Simulation summary

Within transition-state theory on ωB97M-V//r2SCAN+rVV10, the reaction Ru(tmm)(CO)3 → Ru(tmm)(CO)2* + CO (Ru(tmm)(CO)3 = tricarbonyl(trimethylenemethane)ruthenium) at a full inhibitor layer of bis(dimethylamino)dimethylsilane (bound by SiMe2(NMe2)2 + H* → SiC4H12N* + C2H7N; 2.0 per nm²), less one molecule per cell, on amorphous TiO2 film surface with an areal OH density of 4.1/nm² (at a gas pressure of 10 Pa, in a 1.46 nm² simulation cell) (remark: not checked against measurements; one patch of a glass that a learned potential made; with estimated vibrations) is found to have a log10 of the rate constant from the adsorbed state in s⁻¹ at 250 °C of -3.1. Within BEEF-vdW on rev-vdW-DF2 geometries, an ordered monolayer of the thiol C12H23F3S (R-SH → RS* + ½ H2, R = 12,12,12-trifluorododecyl) on unmodified copper (111) (coverage 3.64 molecules nm⁻², 1 per surface cell) (remark: not checked against measurements) is found to have a φ (uncoated substrate) of 4.99 eV. A Si dangling bond (backed by three Si, a model of the Pb1 centre) near the interface of SiO2/Si(001) interface (0.6 Å into the Si from interface 2, total charge 0, reaction: Si-H + H′2 → Si-H′ + HH′) was studied in RPBE (remark: one path at one site in one model; the same calculation in HSE06 missed its lab check), where its ΔE_IS relative to a lone neutral passivated DB and H2 gas equals 0.68 eV, its energy of the transition state with respect to a lone neutral passivated site and a free H2 molecule equals 3.06 eV and its FS energy vs. lone neutral passivated center and H2(g) equals 0.47 eV. Within DD-RSH-CAM, Ca-site Li (Li(Ca)) in fluorite CaF2 (remark: the host's gap may be too wide; this method missed its lab check) is found to have an acceptor ionization energy (0/-1) of 4.12 eV and a transition level ε(0/-1) measured down from the CBM of 9.22 eV. Within LAK on r2SCAN geometries, SiC (polytype 3C, space group F-43m, dopant Te, Si-site dopant occupancy 3.7%, concentration 1.8×10²¹ cm⁻³) (ordered doping, neutral -43m-symmetry centers, lattice parameters constrained to undoped r2SCAN values, excluding spin-orbit coupling) (remark: the same calculation in HSE06 missed its lab check; another form is close in energy, and other methods may prefer it) is found to have an electron conductivity effective mass of 0.462 m_0 and an ω_p (unscreened) of 3.27 eV. Within HSE06, a pair made of As-site O and a Ga vacancy defect (O(As)–Vac(Ga)) in ZB GaAs (charge -1, spin 1/2, about Cs symmetry, nucleus: Ga with 4 As at 2.46 to 2.50 Å, 2.47 Å from the atom with the most spin, mean of 2 alike) (remark: the isotropic part lacks core polarization) is found to have a Fermi contact term for ⁶⁹Ga of 34.6 MHz and a Ga-69 dipolar hyperfine constant A_dip (A∥ = A_iso + 2A_dip) of 11.6 MHz. Within r2SCAN+rVV10, Hf0.5Zr0.5O2:La (Pca2₁, 6.25% cation-site substitution, 1.56% of O sites vacant for charge balance) (0% biaxial strain relative to the polar phase's (001) plane, lowest-energy orientation for this phase, one Hf15Zr15La2O63 SQS cell) (remark: not checked against measurements) is found to have a calculated energy band gap (counting any defect levels) of 3.94 eV. A vacancy of C next to a vacancy of C in 4H-SiC in P63mc (4H polytype, charge -1, spin 1/2, on the quasi-cubic site of C and the quasi-cubic site of C, about C1 symmetry, nucleus: Si with 4 C at 1.88 to 1.89 Å, 3.05 Å from the atom with the most spin) was studied in r2SCAN on HSE06 geometries (remark: the isotropic part lacks core polarization), where its ²⁹Si isotropic hyperfine coupling constant equals -27.6 MHz and its axial component b of the ²⁹Si hyperfine tensor (A∥ = a + 2b) equals -2.33 MHz. the reactant complex of the gas-phase ligand exchange Pt(acac)2 + BH3 → PtH(acac) + BH2OC(CH3)(CHC(CH3)(O)) (singlet; acac: acetylacetonate) was studied in ωB97X-D3(BJ), where its d(Pt–O) for the bond broken by the reaction equals 2.01 Å, its Mayer bond order (MBO) of the Pt–O bond cleaved during the reaction equals 1.10, its d(B–H) for the bond broken by the reaction equals 1.21 Å, its Mayer bond order (MBO) of the B–H bond cleaved during the reaction equals 0.97, its Pt–H distance (bond formed in the reaction) equals 3.09 Å and its Pt–H Mayer BO (bond made in the reaction) equals 0.00. Within rev-vdW-DF2//r2SCAN+rVV10, CoCp(CO)2 adsorbed on bare rutile SnO2(110) (molecular adsorbate, areal density 0.78 nm⁻²) (remark: not checked against measurements; depends on the slab's thickness) is found to have an energy of adsorption, negative when adsorption is favorable of -1.47 eV. Within optB88-vdW//rev-vdW-DF2, the reaction Ru(cyclo[C(C(CH3)2)CHCHC(CH3)CHCH])* → Ru* + cyclo[C(C(CH3)2)CHCHC(CH3)CHCH]* on Ru(0001) (remark: this method puts whole depositions too far uphill) is found to have an energy of reaction with all species adsorbed separately of -0.48 eV. Within r2SCAN, an O atom (bonded to 2 In and 1 Zn; 2.84 Å from the defect) at interstitial H (charge +1; as a hydroxyl; nearest metals Ga at 2.4 Å, Zn at 2.7 Å, Zn at 2.8 Å, Zn at 2.9 Å and Ga at 3.0 Å) in amorphous InGaZnO_x (In/Ga/Zn molar ratio 3/1/1) (remark: not checked against measurements; a learned potential made the glass; without the cell's charged background, about 0.2 eV higher per unit of positive charge; with the core hole its sign may differ) is found to have an initial-state oxygen 1s core-electron binding energy minus its mean value in the film without defects of -0.02 eV and an O 1s binding energy shift in the initial-state approximation, relative to the same atom without the defect of 0.32 eV. Within scalar-relativistic LDA, the F–Fe pair (neutral atoms, isolated) (lowest state identified, spin-unrestricted SCF) (remark: unlike r2SCAN's) is found to have a difference between the numbers of majority- and minority-spin electrons at 0.4 Å of 1. L10 ZnPt in P4/mmm, #123 was studied in r2SCAN (remark: not checked against measurements), where its ballistic conductance per unit area across the (001) plane equals 0.856 ×10¹⁵ S/m², its ballistic conductance per unit area across the (100) plane equals 0.659 ×10¹⁵ S/m², its ballistic conductance per unit area across the (110) plane equals 0.606 ×10¹⁵ S/m², its ballistic conductance per unit area across the (101) plane equals 0.718 ×10¹⁵ S/m², its ballistic conductance per unit area across the (111) plane equals 0.675 ×10¹⁵ S/m² and its ballistic conductance per area, mean over all planes equals 0.702 ×10¹⁵ S/m². Within CCSD(T)//ωB97X-D3(BJ), the gas-phase dissociative ionization e⁻ + GaH(OtBu) → Ga(OtBu)⁺ + H + 2 e⁻ (remark: not checked against measurements) is found to have a thermochemical threshold at 0 K of 9.90 eV. An N atom (bonded to N) of intact adsorbed N2 on Ir(111) (clean surface) (adsorbed at a surface density of 0.98 × 10¹⁴ per cm²) was studied in r2SCAN ΔSCF on r2SCAN+rVV10 geometries (remark: not checked against measurements), where its N 1s core-level shift vs. N-bonded N in gaseous N2 (adsorbate-free surface work function added to the binding energy) equals -5.38 eV, its initial-state part of the N 1s XPS chemical shift relative to nitrogen bonded to one neighboring nitrogen in N2 vapor (work function of the surface before adsorption added) equals 0.46 eV and its final-state term of the N 1s CLS (ref. N bound to N in gas-phase N2, adsorbate-free surface WF added) equals -5.84 eV. The reaction O-H* + HfCp(OMe)3 → O-Hf(OMe)3* + CpH (HfCp(OMe)3 = (cyclopentadienyl)trimethoxohafnium) on hydroxylated monoclinic ZrO2(-111) with 4.5 bridging OH nm⁻² (slab cell with a surface area of 1.33 nm²) was studied in rev-vdW-DF2//r2SCAN+rVV10 (remark: not checked against measurements), where its reaction energy with the products still adsorbed, referenced to the separated reactants equals -2.86 eV, its energy of the separated products relative to the separated reactants equals -2.26 eV and its desorption energy E_des of the gas-phase product equals 0.59 eV. gaseous TiH (name: titanium monohydride) was studied in r2SCAN-D4//ωB97X-D3(BJ) (remark: not checked against measurements), where its vertical IE equals 6.87 eV, its adiabatic ionisation energy equals 6.85 eV, its EA_vert equals 0.53 eV, its electron affinity (adiabatic) equals 0.54 eV and its anion vertical detachment energy equals 0.58 eV. Within optB86b-vdW on r2SCAN geometries, Mo hopping between interstitial positions in hexagonal NbN in P-6m2, #187 (remark: not checked against measurements) is found to have an E_m along [001] of 1.61 eV, a migration barrier in all three dimensions of 1.82 eV and a dissolution energy of Mo at the rate-limiting saddle point (reference: bulk molybdenum) of 13.31 eV. Within PBEsol, a single ruthenium atom adsorbed on the Al/Ru-terminated (211) face of RuAl in the CsCl structure (surface reconstruction not considered) (remark: not checked against measurements; its lowest form is Ru on Al's site plus Al adatom; this ideal face wouldn't be stable in equilibrium; uses lower magnetic states in which it wasn't relaxed) is found to have an effective formation energy at 300 °C relative to the stoichiometric bulk crystal of 0.11 eV. AlN in the wurtzite structure with 2.08% of its cations and 2.08% of its nitrogen atoms removed to form compensating vacancies (σ = 0, Al47N47 supercell) was studied in r2SCAN+rVV10 (remark: this method missed its lab check), where its square of the thickness-mode electromechanical coupling factor k_t equals 7.5 %. Within rev-vdW-DF2//r2SCAN+rVV10, tBuNH2 adsorbed on bare α-Al2O3(0001) (molecular adsorbate, areal density 0.73 nm⁻²) is found to have an energy of adsorption, negative when adsorption is favorable of -2.05 eV. The reaction [C6H4N3]* + Mo(CO)6 → [C6H4N3]Mo(CO)5* + CO at a full inhibitor layer of benzotriazole (bound by benzotriazole + OH* → C6H4N3* + H2O; 2.1 per nm²), less one molecule per cell, on amorphous SiO2 film surface with an areal OH density of 4.1/nm² (at a gas pressure of 10 Pa, in a 1.45 nm² simulation cell) was studied in transition-state theory on HSE06-D3(BJ)//r2SCAN+rVV10 (remark: not checked against measurements; from a constrained structure, not a true saddle; one patch of a glass that a learned potential made; the reference layer relaxed to a lower form; the slab has a lower form; with estimated vibrations), where its log10 of the site-normalised net rate (s⁻¹) at 150 °C, parallel reactions not considered equals -10.6, its log10 of the site-normalised net rate (s⁻¹) at 250 °C, parallel reactions not considered equals -8.5 and its log10 of the site-normalised net rate (s⁻¹) at 350 °C, parallel reactions not considered equals -7.1. La_Hf–V_O pair at the 180° (100) DW in polar o-phase HfO2 (Pca2_1) (with the tetragonal pattern reversed and the polar layers in register, charge +1, defect at (0, 0, 0) and (0.25, -0.25, -0.25) of the non-polar parent's cell, 3-fold O site, one defect per 51 Å² of wall, wall moving with oxygen crossing the cation plane) was studied in LDA on r2SCAN+rVV10 geometries (remark: not checked against measurements), where its DW migration barrier, defect-free, same wall area equals 0.124 eV.